Simulation summary

Cd(SH)I [Pmn21] was studied in r²SCAN+rVV10, where its n(Cd 4d) per atom summed over filled states equals 10, its mean energy of the filled cadmium 4d states measured from the valence band edge equals -7.95 eV, its n(H 1s) per atom summed over filled states equals 0.5, its mean energy of the filled hydrogen 1s states measured from the valence band edge equals -5.14 eV, its n(S 3p) per atom summed over filled states equals 4.9 and its mean energy of the filled sulfur 3p states measured from the valence band edge equals -3.02 eV.

Within r2SCAN meta-GGA, Cu2AgSn4 [R-3m] is found to have an enthalpy of formation of 0.07 eV per atom.